Calculations on an O atom (bonded to 2 Ga and 2 Zn; 3.79 Å from the defect) at an O vacancy holding one H (charge +1; as H on metal; the missing O was bonded to 1 In and 2 Zn; nearest metals Zn at 1.5 Å, Zn at 1.6 Å, In at 2.5 Å, Ga at 2.9 Å and Zn at 3.4 Å) in amorphous InGaZnO4 of low density (5.53 g/cm³) with LAK on r²SCAN geometries (remark: such values missed their lab check; a learned potential made the glass) yield a C_Q(¹⁷O) of -2.27 MHz.
With LAK on r²SCAN geometries, we obtain for an O atom (bonded to 2 In and 1 Ga; 3.04 Å from the defect) at interstitial H (charge -1; as a hydroxyl; nearest metals Ga at 2.4 Å, Ga at 2.5 Å, In at 2.6 Å, Zn at 3.0 Å and In at 3.1 Å) in amorphous In-Ga-Zn oxide (In:Ga:Zn = 5:1:3) (remark: such values missed their lab check; a learned potential made the glass; it may ionize in a larger cell; metals trap two of the electrons, and in HSE06 such forms are almost never as stable as charge +1; includes a lasting rearrangement of the glass) a C_Q(¹⁷O) of 5.03 MHz.
Calculations on an O atom (bonded to 2 In and 2 Zn at 1.91 to 2.29 Å) in amorphous multicomponent oxide with In, Ga and Zn cations in a mole ratio of 3:1:2 (quenched sample no. 4, free of defects) with LAK on r²SCAN geometries (remark: such values missed their lab check; a learned potential made the glass; the sign means little, as η is near 1) yield a C_Q(¹⁷O) of 1.75 MHz.
With HSE06 on r²SCAN geometries, we obtain for an O atom (neighbours Zn at 1.96 Å (which has 4 O), Zn at 2.23 Å (5 O), In at 2.24 Å (4 O), In at 2.28 Å (6 O); 2.89 Å from the defect) at an O vacancy holding one H (charge +1; as H on metal; the missing O was bonded to 2 In and 1 Ga; nearest metals In at 2.1 Å, In at 2.4 Å, Zn at 2.6 Å, Ga at 2.7 Å and Zn at 3.1 Å) in amorphous multicomponent oxide with In, Ga and Zn cations in a mole ratio of 2:1:1 (remark: such values missed their lab check; a learned potential made the glass; the sign means little, as η is near 1) a C_Q(¹⁷O) of 1.09 MHz and an asymmetry parameter of the nuclear quadrupole interaction of 0.92.
Calculations on an O atom (bonded to 3 In and 1 Zn; to 3 In without the defect; 2.71 Å from the defect) at interstitial H (charge -1; as H on metal; nearest metals In at 1.9 Å, In at 2.0 Å, In at 2.7 Å, In at 2.9 Å and In at 3.4 Å) in amorphous oxide of In and Zn in the atomic ratio 5:1 with r2SCAN meta-GGA (remark: such values missed their lab check; a learned potential made the glass; usually not the lowest form at this charge; includes a lasting rearrangement of the glass) yield a C_Q(¹⁷O) of 3.38 MHz and an asymmetry parameter of the nuclear quadrupole interaction of 0.89.
Calculations on an O atom (bonded to 1 In, 2 Ga and 1 Zn; 2.89 Å from the defect) at an O vacancy (charge +2; the missing O was bonded to 2 In, 1 Ga and 1 Zn; nearest metals Ga at 2.1 Å, In at 2.4 Å, In at 2.5 Å, Zn at 2.7 Å and In at 3.0 Å) in amorphous multicomponent oxide with In, Ga and Zn cations in a mole ratio of 4:2:3 with LAK on r²SCAN geometries (remark: such values missed their lab check; a learned potential made the glass) yield a C_Q(¹⁷O) of -1.68 MHz.
Calculations on an O atom (neighbours Ga at 1.87 Å (which has 4 O), Ga at 1.91 Å (4 O), Ga at 1.94 Å (4 O); 2.06 Å from the defect) at an O vacancy (charge +2; the missing O was bonded to 3 Ga; nearest metals Ga at 1.9 Å, Ga at 2.0 Å, Ga at 2.1 Å, Ga at 2.7 Å and Ga at 2.9 Å) in amorphous Ga2O3 with r2SCAN meta-GGA (remark: such values missed their lab check; a learned potential made the glass) yield a C_Q(¹⁷O) of 6.89 MHz and an asymmetry parameter of the nuclear quadrupole interaction of 0.18.
With HSE06 on r²SCAN geometries, we obtain for an O atom (bonded to 3 In; 2.47 Å from the defect) at an O vacancy holding two H (charge +2; as one H on metal and a hydroxyl; the missing O was bonded to 3 In; nearest metals In at 1.8 Å, In at 2.5 Å, In at 2.7 Å, Zn at 3.3 Å and In at 3.5 Å) in amorphous multicomponent oxide with In, Ga and Zn cations in a mole ratio of 3:1:1 (remark: such values missed their lab check; a learned potential made the glass) a C_Q(¹⁷O) of 5.11 MHz.